{"formula": "δ-WN", "sg": "P6̄m2", "case": "substitutional arsenic impurity at the nitrogen site (As(N)), 1 of 18 replaced", "xc": "DFT-HSE06", "remark": "doubtful: the cells may differ in a second way, such as a distortion that only some of them made, so their differences needn't come from the stated change", "substitution energy [eV]": 2.8}
{"formula": "SrCo₂Sb₂", "sg": "I4/mmm", "case": "(1 0 0) face, 8.6 Å slab", "xc": "PET-OMat-S (machine-learned potential)", "surface energy [J/m2]": 0.7}